According to GFN1-xTB (tight binding), PtSe4Ti (space group P-3m1, No. 164) has an electronic DOS in a window of about ±0.4 eV centered on the Fermi energy of 0.934 states/eV per atom.
According to PBEsol, a nanosheet of Br6CdNi2 (+1% uniaxial strain in its plane, at right angles to a shortest lattice vector) has an electron affinity of 5.22 eV.